compound & space group & system & method & remark & result \\
\hline
Ge(111), with one H on each top Ge atom & - & etch step Br2(g) → Br (on a further Ge) + Br (on the site's own Ge), with the surface's Ge-Ge and Ge-Ge (the named bond) parted (the first reaction of Br2 near the Ge-Ge back bond of (*Ge)2GeBr2; once the site has reacted with 1 HBr), 1.25 nm² cell & rev-vdW-DF2//r2SCAN+rVV10 & r2SCAN+rVV10 missed its lab check on barriers; a lower path may exist; another bond may react more easily & activation barrier (from the adsorbed state) 0.59 eV; transition-state energy (relative to the separated reactants) 0.11 eV; reverse barrier 0.47 eV \\
TiAlN2 & I41/amd & Cl trapped at a vacancy of Ti, Cl next to 6 N and 3 Ti and 1 Al, one Al atom moved from its own site to a site of Ti & r2SCAN & not checked against measurements; the small cell strains the interstitial, raising its energy; the lone vacancy reconstructs, with one Al atom moved from its own site to a site of Ti & binding energy of interstitial Cl to the vacancy (positive if they attract, without zero-point energy) 1.69 eV; binding energy of interstitial Cl to the vacancy (positive if they attract, with zero-point energy) 1.68 eV \\
alpha-quartz germania & - & complex formed by a H interstitial and substitutional N on the O site, in the q = 0 charge state & r2SCAN & such values missed their lab check & initial-state O 1s binding-energy shift from the perfect crystal (one atom 3.1 Å from the defect's centre, the higher in value of 2 sorts there) -0.09 eV; initial-state O 1s binding-energy shift from the perfect crystal (one atom 3.2 Å from the defect's centre, the lower in value of 2 sorts there) -0.03 eV; initial-state O 1s binding-energy shift from the perfect crystal (mean over 2 atoms 3.2 Å from the defect's centre, the higher in value of 2 sorts there) 0.04 eV; initial-state O 1s binding-energy shift from the perfect crystal (mean over 2 atoms 3.4 Å from the defect's centre) -0.07 eV; initial-state Ge 2p binding-energy shift from the perfect crystal (mean over 2 atoms 3.6 Å from the defect's centre) 0.10 eV \\
H diffusion into the Si-terminated Mo$_3$Si(110) surface & - & H overlayer of areal density 10.3 nm⁻² (7 atoms per cell), most weakly held atom penetrating from its optimal site on the surface to its optimal site no more than 2.15 Å beneath it, remainder left adsorbed & r2SCAN+rVV10 on rescaled rev-vdW-DF2 geometries & not checked against measurements; a lower route may have been missed & overall barrier (without zero-point energy) 1.11 eV \\
layered hexagonal (held flat) GaN with Mg on 8.33% of the cation sites and Ge on 8.33% of the cation sites & - & stress-free, one quasi-random Ga40Mg4Ge4N48 cell & PBEsol & not checked against measurements & lattice constant a 3.329 Å; lattice constant c 4.647 Å \\
Ar at the Cu(111)/Ta$_2$N(0001) coincidence interface (trigonal Ta$_2$N, Ta-terminated) & - & solute replacing Cu, d = 3.3 Å from the interface plane, solute density 1/0.72 nm⁻², coincidence cell 13:9, twist 13.9°, ε(Ta$_2$N) = -1.2%, -1.2% & r2SCAN & not checked against measurements; an idealized interface, with no sites tried inside the Ta2N & segregation energy from a substitutional site in bulk Cu (negative if bound) 0.01 eV \\
monoclinic hafnia & - & complex formed by substitutional W on the Hf site and substitutional Al on the Hf site, charge -2, spin 3/2, about C1 symmetry, nucleus: Al with 6 O at 1.86 to 2.18 Å, part of the defect, 3.79 Å from the atom with the most spin & DD-PBE0 on HSE06 geometries & the isotropic part lacks core polarization & isotropic ²⁷Al hyperfine coupling a 6.22 MHz; axial ²⁷Al hyperfine coupling b (A∥ = a + 2b) 0.49 MHz \\
planar-constrained layered-hexagonal Zn$_{0.67}$Mg$_{0.33}$O:S (S on 2.08% of anion sites) & - & fully relaxed Zn$_{32}$Mg$_{16}$O$_{47}$S supercell, one special quasi-random structure & LDA & not checked against measurements & energy relative to the wurtzite phase 66.1 meV per formula unit \\
Ru at the Σ5 (210)[001] symmetric tilt grain boundary in bcc W & - & one solute atom per 0.90 nm² & PBEsol & only its sign in r2SCAN was checked against measurements & Rice-Wang change in the work of separation per solute atom (negative if embrittling) (solute left where the cleavage finds it) -0.23 eV \\
hexagonal La2O3 & P-3m1 & N on O's site next to N on O's site, charge +3, spin 1/2, on the O site with 4 La at a mean 2.39 Å and the O site with 4 La at a mean 2.39 Å, about Ci symmetry, nucleus: N with 1 N at 1.18 Å and 4 La at 2.58 to 2.99 Å, part of the defect and with the most spin, mean of 2 alike & HSE06 & - & net p spin on the atom (in its PAW sphere) 0.253 electrons \\
zirconium disilicide & Cmcm, no. 63 & isolated [100] nanowire with a diameter of 0.42 nm, made, 3-atom ZrSi$_2$ repeat unit & PBEsol on rescaled r2SCAN geometries & another spin state competes & largest atomic magnetic moment 0.70 μB; lowest atomic magnetic moment (negative if opposed to the largest) 0.00 μB; net sum of the atomic magnetic moments (per 3-atom cell) 0.71 μB \\
β-Si3N4(0001) with 6.0 F and 6.0 NH per nm² & - & band of the Si-F stretch of F bonded to Si (mixed with the antisymmetric Si-N stretch of NH bonded to two Si; motion of the slab's own bonds; 9 modes per cell), cell area 1.5 nm² & rev-vdW-DF2 & not checked against measurements & infrared intensity (per cell, field normal to the surface) 270 km/mol \\
gas-phase ligand exchange CrO2Cl2 + Al(N(CH3)2)3 → CrO2(N(CH3)2)Cl + Al(N(CH3)2)2Cl & - & - & ωB97X-D3(BJ) & - & activation entropy at 298 K and 1 bar (from separated reactants, singlet path) -174.1 J/(mol K); zero-point contribution to the activation enthalpy (from separated reactants, singlet path) 1.9 kJ/mol \\
a bilayer of GaSe-type GaInSe2 (Se-Ga-In-Se from the bottom) sliding from AbbA BccB to AbbA CaaC stacking & - & sites lettered from the bottom, anions in capitals & r2SCAN+rVV10 & not checked against measurements; the shear stress is rough & peak interlayer shear stress (out of AbbA BccB stacking) 283 MPa \\
polar orthorhombic ZrO$_2$ (space group 29) with cation-site Ga at 6.25% and compensating O vacancies on 1.56% of the O sublattice & - & (001) film, +1% biaxial strain, Zr$_{30}$Ga$_2$O$_{63}$ SQS cell, homogeneous polarization switching via Pbcm with O crossing the cation planes & PBEsol & not checked against measurements & switching barrier 138.1 meV per formula unit; energy of the reversed state relative to the start, with the dopants left in place 7.8 meV per formula unit; spontaneous polarization (half the charge switched along c) 71.9 μC/cm² \\
beta-gallium(III) oxide & C2/m, no. 12 & complex formed by a H interstitial and substitutional Be on the Ga site, charge +1, spin 1/2, on the Ga site with 4 O at a mean 1.84 Å, about C1 symmetry, nucleus: Ga with 4 O at 1.81 to 1.93 Å, 1.93 Å from the atom with the most spin & PBEsol on HSE06 geometries & the isotropic part lacks core polarization & isotropic ⁶⁹Ga hyperfine coupling a -57.7 MHz; axial ⁶⁹Ga hyperfine coupling b (A∥ = a + 2b) -1.21 MHz \\